Calculated properties

[DFT (LDA)] Ni3AuIn8 (Pm-3m) (remark: doubtful): mixing enthalpy with respect to Fm-3m AuIn2 and Fm-3m NiIn2 = 9.160 meV per atom
[OFR2] Au1 In4 Ni1 (P4/mmm, No. 123) (remark: doubtful: the cell and its end members may not have kept one structure): mixing enthalpy with respect to Fm-3m AuIn2 and Fm-3m NiIn2 = 1.573 meV per atom